First-principles data

At the r2SCAN50 level, WO<sub>3</sub> (tungsten trioxide) in P6<sub>3</sub>22 (on the lattice of TeO3) shows a calculated band gap of 5.90 eV. Experiment gives unstrained WO3 (P21/c) a band gap of 2.8 eV (approximate).